First-principles data

RuPt$_2$Ni$_2$Al$_5$ intermetallic (P4mm), point defect Pt$_\text{Ni}$[0] (14-fold site), periodic cell with 40 atoms / r²SCAN / mean outward shift of the defect site's first shell of neighbours 0.041 Å / largest shift of a host atom 0.105 Å
Pb2AuI7 (P-1) / r2SCAN+SOC (remark: doubtful: it includes the strain energy of another functional's geometry) / formation energy -0.60 eV per atom